Computed values

the reactant complex of the gas-phase protolysis Pt(NH2)F5 + NH3 → Pt(NH2)2F4 + HF, triplet by ωB97X-D3(BJ) -> distance between the H and F atoms that become bonded in the reaction 1.76 Å, H–F Mayer BO (bond made in the reaction) 0.08